DFT results

| formula | theory | remark | TS enthalpy relative to isolated reactants (triplet surface, T = 298 K) [kJ/mol] |
|---|---|---|---|
| gas-phase proton-transfer reaction RuCl4 + N2H4 → Ru(NH2NH)Cl3 + HCl | ωB97M-V//ωB97X-D3(BJ) | this method missed its lab check on activation energies; the saddle lies below the separated products; a ground state's spin is unsure | -64.2 |